With rVV10, we obtain for Sb4Se3 (space group R-3m) (-2% uniaxial strain along [1-100]) (remark: without LO-TO splitting) a highest-frequency Γ mode without LO–TO splitting of 184 cm⁻¹. With r2SCAN+rVV10, we obtain for LaRu2B2 (space group Fddd, orthorhombic) a near-Fermi-level density of states (DOS, window half-width ≈ 0.2 eV) of 0.398 states/eV per atom. Calculations on Y2PdAg (space group P4/mmm, tetragonal) (-1% (110) biaxial strain) with optB88-vdW yield a cell volume per atom of 22.5 Å³ per atom. With DFT (LDA), we obtain for Ca2NiPtIn4 (space group Amm2, orthorhombic) a near-Fermi-level density of states (DOS, window half-width ≈ 0.2 eV) of 0.424 states/eV per atom. With hybrid DFT (HSE06), we obtain for CaCuZnAl (space group R3m, rhombohedral) a ΔH_f of -0.24 eV/atom. Calculations on BaHfSiO5 (space group C2/c, monoclinic) with hybrid DFT (HSE06) yield a calculated bandgap of 5.99 eV. Calculations on Ge3Si11 (space group R3m, rhombohedral) with DFT (r2SCAN) yield an average electron effective mass of 0.26 m_0. With PET-OMAD-S (machine-learned potential), we obtain for Ta4AlGe (space group I422, tetragonal) a cell volume per atom of 16.6 Å³ per atom. Calculations on Al6As5Sb (space group C222, orthorhombic) with DFT (r2SCAN) yield a longest As bond length in the first coordination shell of 2.481 Å. With DFT (PBEsol), we obtain for Nb5Ru (space group P4/mmm, tetragonal) a near-Fermi-level density of states (DOS, window half-width ≈ 0.2 eV) of 0.780 states/eV per atom, a Voigt–Reuss–Hill shear modulus of 56.77 GPa, a modulus of elasticity (Hill average) of 156.1 GPa, a single-crystal elastic constant C11 of 299.3 GPa, a single-crystal elastic constant C12 of 186.5 GPa and a single-crystal elastic constant C13 of 142.7 GPa. Calculations on ScCd3AlO6 (space group R3m, rhombohedral) (P = 8 GPa) with r2SCANh yield a calculated min. direct gap of 1.920 eV. With DFT (PBEsol), we obtain for TiIrRhPt (space group Pmmm, orthorhombic) (uniaxial strain ∥ [100]: -1.5%) a near-Fermi-level density of states (DOS, window half-width ≈ 0.2 eV) of 0.466 states/eV per atom, an average band velocity magnitude at E_F of 5.516 10⁵ m/s, an energy relative to the unstrained structure of 3.108 meV/atom and a tension-positive uniaxial stress of -4.763 GPa. With hybrid DFT (HSE06), we obtain for TaWGe (space group P4/nmm, tetragonal) a calculated bandgap of 0.00 eV. Calculations on La6BiSe12 (space group R-3) with DFT (r2SCAN) yield a ΔH_f of -1.81 eV/atom. With PET-OMAD-S (machine-learned potential), we obtain for MgB2GeO6 (space group R-3, rhombohedral) (remark: without LO-TO splitting) a highest-frequency Γ mode without LO–TO splitting of 1226 cm⁻¹. Calculations on Ca2LaTaO6 (space group R-3, rhombohedral) (at the lattice parameters of Sr2LaTaO6) with DFT (r2SCAN) yield an average nearest-neighbour interatomic distance of 2.141 Å and an average Ca-site bond length (6 nearest neighbors) of 2.456 Å. With DFT (PBEsol), we obtain for La5YAu4Cd2 (space group I4mm) (on the lattice of La5YAu4Zn2) (remark: without LO-TO splitting) a highest-frequency Γ mode without LO–TO splitting of 148 cm⁻¹. With MS-PBEl, we obtain for EuZnSi (space group P63/mmc, hexagonal) a net magnetic moment μ of 2.34 μB/atom. With r2SCAN+SOC, we obtain for Si2Ge3C (space group Cm, monoclinic) a ΔH_f of 0.21 eV/atom. With hybrid DFT (HSE06), we obtain for Na3La3S3Te2Se (space group Cm, monoclinic) a calculated bandgap of 2.59 eV. Calculations on ordered Be2Zn0.5Cd0.5Se3 (space group P1, triclinic) with rSCAN yield an average electron effective mass of 0.39 m_0. With TPSS, we obtain for Pt4Al7Sn (space group P-43m, cubic) (remark: doubtful: it includes the strain energy of another functional's geometry) an excess enthalpy over a mechanical mixture of Fm-3m PtSn2 and Fm-3m PtAl2 of 15.69 meV/atom. Calculations on ordered YSc0.5Ga0.5N2 (space group Pmmm, orthorhombic) (at the lattice parameters of Y2ScInN4) with PET-MAD-S 1.6 (machine-learned potential) yield a lowest zone-center optical phonon frequency (negative if imaginary) of -193.5 cm⁻¹. With optB88-vdW, we obtain for RbK2H2F (space group I4/mmm, tetragonal) (+0.75% (001) biaxial strain) an energy relative to the unstrained structure of 0.223 meV/atom and a mean in-plane stress σ_∥ (positive = tensile) of 0.380 GPa. Calculations on BeAlB (space group F-43m) with vdW-DF2 yield a ΔH_f of -0.08 eV/atom. With r2SCAN+rVV10, we obtain for molybdenum dinitride (space group P63/mmc, hexagonal) (+2.4% [11-20] uniaxial strain, lateral dimensions fixed) a calculated min. direct gap of 1.229 eV. With r2SCAN+rVV10, we obtain for Fe4Ag5 (space group I4/mmm) a ΔH_f of 0.27 eV/atom. Calculations on BaCdAsH (space group P4/nmm, tetragonal) (at the lattice parameters of BaMgAsH) with hybrid DFT (HSE06) (remark: without LO-TO splitting) yield a highest-frequency Γ mode without LO–TO splitting of 802 cm⁻¹. With DFT (r2SCAN), we obtain for InGaAl4N6 (space group Cm, monoclinic) a ΔH_f of -1.16 eV/atom. With TPSS, we obtain for CaAg3Au2 (space group Imm2, orthorhombic) (remark: doubtful: it includes the strain energy of another functional's geometry) an excess enthalpy over a mechanical mixture of F-43m CaAu5 and F-43m CaAg5 of -43.50 meV/atom. Calculations on Ga2In4N3As3 (space group Pmm2) with revTPSS (remark: doubtful: it includes the strain energy of another functional's geometry) yield a ΔH_f of 0.06 eV/atom. With DFT (PBEsol), we obtain for SrPd2Pt2Ag (space group Imm2, orthorhombic) a near-Fermi-level density of states (DOS, window half-width ≈ 0.4 eV) of 0.592 states/eV per atom, a Voigt–Reuss–Hill shear modulus of 52.65 GPa, a modulus of elasticity (Hill average) of 140.4 GPa, a maximum zone-centre phonon frequency ω_max of the modelled cell of 257.3 cm⁻¹, an excess enthalpy over a mechanical mixture of F-43m SrPd4Ag and F-43m SrPt4Ag of -3.858 meV/atom and a Hill-averaged Poisson ratio of 0.333.